Calculated properties

We ran r2SCAN on HSE06 geometries on In substituting for Hf in baddeleyite-type HfO2 (charge 0, spin 1/2, about C1 symmetry) (remark: a lower, rearranged state exists) and found that its total net spin on hafnium atoms is -0.03 electrons, its total net spin on indium atoms is 0.00 electrons and its total net spin on oxygen atoms is 1.03 electrons.